Calculated properties

r2SCAN predicts that an O atom (bonded to 2 In and 1 Zn; 2.79 Å from the defect) at interstitial H (charge -1; as H on metal; nearest metals Zn at 1.6 Å, Zn at 1.7 Å, Zn at 2.9 Å, Zn at 3.1 Å and In at 3.3 Å) in low-density a-InGaZnO4 model with ρ = 5.53 g·cm⁻³ (remark: such values missed their lab check; a learned potential made the glass; usually not the lowest form at this charge) has a ¹⁷O QCC (C_Q) of 5.24 MHz and an electric field gradient asymmetry parameter of 0.28.